Simulation summary

* La3NiInS7 [P63]: r²SCAN shifted to the HSE06 gap ordinary index no at 589 nm (E ⊥ c) 2.56, n (E ∥ c, λ = 589 nm) 2.61
* TbTmO2(OH)2 [Pm, No. 6]: r²SCAN shifted to the HSE06 gap refractive index along c* at a wavelength of 589 nm 1.82, b-axis refractive index at 589 nm 1.87, a-axis refractive index at 589 nm 1.87
* C28H34N4O4 [P-1, No. 2]: r²SCAN+rVV10 shifted to the HSE06 gap 589 nm refractive index for polarization 55° off the c-axis 1.54, refractive index at 589 nm for light polarized at 31° to b 1.83, refractive index at 589 nm in a direction 23° from the a axis 2.17
* SnGe2As4 [P-42m, No. 111]: r²SCAN+rVV10 shifted to the HSE06 gap ordinary index no at 589 nm (E ⊥ c) 4.79, n (E ∥ c, λ = 589 nm) 4.84
* C22H22Ag2N8O6S2 [P-1, No. 2]: r²SCAN+rVV10 shifted to the HSE06 gap refractive index at 589 nm for light polarized at 54° to b 1.70, 589 nm refractive index for polarization 26° off the c-axis 1.85, refractive index at 589 nm in a direction 24° from the a axis 1.97
* Rb2Li2PbO4 [C2/m]: r²SCAN shifted to the HSE06 gap refractive index n for 589 nm light polarised almost normal to the a–b plane 1.93, b-axis refractive index at 589 nm 2.00, refractive index at 589 nm in a direction 7° from the a axis 2.04
* TmSI [Pmmn, No. 59]: r²SCAN+rVV10 shifted to the HSE06 gap a-axis refractive index at 589 nm 2.35, b-axis refractive index at 589 nm 2.27, n (E ∥ c, λ = 589 nm) 2.23
* CrTa2O6 [P21/c, No. 14]: r²SCAN+U shifted to the HSE06 gap b-axis refractive index at 589 nm 0.99, a-axis refractive index at 589 nm 1.06, refractive index along c* at a wavelength of 589 nm 2.68
* Ba2OAtF [C2/m, No. 12]: r²SCAN shifted to the HSE06 gap + SOC 589 nm refractive index for polarization 19° off the c-axis 1.95, refractive index at 589 nm in a direction 48° from the a axis 2.00, b-axis refractive index at 589 nm 2.01
* K3Ag2ZnF9 [C2/m, No. 12]: r²SCAN shifted to the HSE06 gap 589 nm refractive index for polarization 16° off the c-axis 0.32, refractive index at 589 nm in a direction 15° from the a axis 0.16, b-axis refractive index at 589 nm 0.22
* NaBeSb [P63/mmc, No. 194]: r²SCAN shifted to the HSE06 gap ordinary index no at 589 nm (E ⊥ c) 4.35, n (E ∥ c, λ = 589 nm) 4.46
* KTl2UBr8 [P2/m]: r²SCAN+rVV10 shifted to the HSE06 gap refractive index at 589 nm in a direction 16° from the a axis 2.16, b-axis refractive index at 589 nm 2.23, 589 nm refractive index for polarization 19° off the c-axis 2.28
* Ba3Y2F12 [P4/mbm, No. 127]: r²SCAN shifted to the HSE06 gap ordinary index no at 589 nm (E ⊥ c) 1.54, n (E ∥ c, λ = 589 nm) 1.55
* CaCuMgF6 [P-31c, No. 163]: r²SCAN shifted to the HSE06 gap ordinary index no at 589 nm (E ⊥ c) 1.42, n (E ∥ c, λ = 589 nm) 1.41
* MnSc2TeO8 [Cmmm, No. 65]: r²SCAN+U shifted to the HSE06 gap a-axis refractive index at 589 nm 2.28, b-axis refractive index at 589 nm 2.09, n (E ∥ c, λ = 589 nm) 2.41
* C9H8AgN5O3S2 [P21]: r²SCAN+rVV10 shifted to the HSE06 gap refractive index at 589 nm in a direction 16° from the a axis 1.74, b-axis refractive index at 589 nm 1.97, 589 nm refractive index for polarization 32° off the c-axis 2.06
* SrCrIrO6 [P312]: r²SCAN shifted to the HSE06 gap ordinary index no at 589 nm (E ⊥ c) 3.16, n (E ∥ c, λ = 589 nm) 2.39
* CuSbOSe [Aem2, No. 39]: r²SCAN shifted to the HSE06 gap a-axis refractive index at 589 nm 3.75, b-axis refractive index at 589 nm 3.52, n (E ∥ c, λ = 589 nm) 3.91
* C7H9BO3 [P21/c, No. 14]: r²SCAN+rVV10 shifted to the HSE06 gap refractive index at 589 nm in a direction 4° from the a axis 1.63, b-axis refractive index at 589 nm 1.77, refractive index n for 589 nm light polarised almost normal to the a–b plane 1.98
* Ag2CdSiS4 [Pmn21, No. 31]: r²SCAN shifted to the HSE06 gap a-axis refractive index at 589 nm 2.45, b-axis refractive index at 589 nm 2.49, n (E ∥ c, λ = 589 nm) 2.52
* In2GaNpCl6 [R3, No. 146]: r²SCAN+rVV10 shifted to the HSE06 gap ordinary index no at 589 nm (E ⊥ c) 2.05, n (E ∥ c, λ = 589 nm) 2.12
* SrEuGeSe4 [Ama2, No. 40]: r²SCAN+rVV10 shifted to the HSE06 gap a-axis refractive index at 589 nm 2.52, b-axis refractive index at 589 nm 2.57, n (E ∥ c, λ = 589 nm) 2.65
* CdScF5 [C2/c, No. 15]: r²SCAN shifted to the HSE06 gap n (E ∥ c, λ = 589 nm) 1.47, b-axis refractive index at 589 nm 1.50, refractive index n at 589 nm for polarisation normal to (100) 1.51
* AlCmO3 [R-3c, No. 167]: r²SCAN shifted to the HSE06 gap ordinary index no at 589 nm (E ⊥ c) 2.05, n (E ∥ c, λ = 589 nm) 2.02